First-principles data

We ran ωB97M-V//ωB97X-D3(BJ) on the gas-phase dissociative ionization e⁻ + Zr(OEt) → Zr⁺ + OEt + 2 e⁻ (remark: not checked against measurements; an atom's spin-orbit lowering may be too small; a structure keeps a stray imaginary mode) and found that its minimum energy thermochemically required for the reaction at 0 K is 11.27 eV.
When the gas-phase dissociative ionization e⁻ + SiMe3(StBu) → SiMe2(StBu)⁺ + CH3 + 2 e⁻ is calculated with ωB97M-V//ωB97X-D3(BJ) (remark: not checked against measurements), the minimum energy thermochemically required for the reaction at 0 K is 9.63 eV.
We ran B2GP-PLYP-D3(BJ)//ωB97X-D3(BJ) on the gas-phase dissociative electron attachment e⁻ + AsH2Me → AsHMe + H⁻ (remark: not checked against measurements) and found that its minimum energy thermochemically required for the reaction at 0 K is 2.49 eV.
When the reaction GaH2I(g) + e⁻ → GaHI⁺(g) + H(g) + 2e⁻ is calculated with CCSD(T)//ωB97X-D3(BJ) (remark: not checked against measurements), the minimum energy thermochemically required for the reaction at 0 K is 10.43 eV.
When the gas-phase dissociative electron attachment e⁻ + VO(OMe)2 → V(OMe)2⁻ + O is calculated with B2GP-PLYP-D3(BJ)//ωB97X-D3(BJ) (remark: not checked against measurements; spin-contaminated), the minimum energy thermochemically required for the reaction at 0 K is 6.19 eV.
We ran ωB97M-V//ωB97X-D3(BJ) on dissociative ionization of gaseous TeOF into TeF + O⁺ + 2 e⁻ by electron impact (remark: not checked against measurements) and found that its minimum energy thermochemically required for the reaction at 0 K is 17.54 eV.
When dissociative ionization of gaseous MnOF into MnF + O⁺ + 2 e⁻ by electron impact is calculated with r2SCAN-D4//ωB97X-D3(BJ) (remark: not checked against measurements), the minimum energy thermochemically required for the reaction at 0 K is 17.97 eV.
We ran r2SCAN-D4//ωB97X-D3(BJ) on the gas-phase ion-pair formation e⁻ + TiCp → Ti⁺ + Cp⁻ + e⁻ (remark: not checked against measurements; a ground state's spin is unsure) and found that its minimum energy thermochemically required for the reaction at 0 K is 8.50 eV.
We ran PBE0-D3(BJ)//ωB97X-D3(BJ) on the gas-phase dissociative electron attachment e⁻ + WSCl2 → WSCl + Cl⁻ (remark: not checked against measurements; a ground state's spin is unsure) and found that its minimum energy thermochemically required for the reaction at 0 K is 1.01 eV.
When the reaction BOBr(g) + e⁻ → BO⁺(g) + Br(g) + 2e⁻ is calculated with r2SCAN-D4//ωB97X-D3(BJ) (remark: not checked against measurements), the minimum energy thermochemically required for the reaction at 0 K is 17.62 eV.
We ran r2SCAN-D4//ωB97X-D3(BJ) on dissociative ionization of gaseous RuF2Cl into RuF2 + Cl⁺ + 2 e⁻ by electron impact (remark: not checked against measurements) and found that its minimum energy thermochemically required for the reaction at 0 K is 15.78 eV.
We ran r2SCAN-D4//ωB97X-D3(BJ) on the gas-phase ion-pair formation e⁻ + Cu(PMe3) → Cu⁻ + PMe3⁺ + e⁻ (remark: not checked against measurements) and found that its minimum energy thermochemically required for the reaction at 0 K is 7.44 eV.